Computed values

compound	space group	case	functional	calculated VBM–CBM gap [eV]
tetragonal ordered Ba0.5Sr0.5HfO3	No. 123	+2.4% [001] uniaxial strain	r2SCAN+rVV10	4.11